Simulation summary

amorphous Ga2O3, O atom (neighbours Ga at 1.86 Å (which has 4 O), Ga at 1.92 Å (3 O), Ga at 1.92 Å (5 O); 3.08 Å from the defect) at an O vacancy holding one H (charge -1; as H on metal; the missing O was bonded to 3 Ga; nearest metals Ga at 1.5 Å, Ga at 1.8 Å, Ga at 2.2 Å, Ga at 3.3 Å and Ga at 3.4 Å) by HSE06 ΔSCF on r2SCAN geometries (remark: not checked against measurements; a learned potential made the glass; metals trap two of the electrons; without the cell's charged background, about 0.2 eV higher per unit of positive charge) -> O 1s BE shift vs. mean O BE of the defect-free film -0.28 eV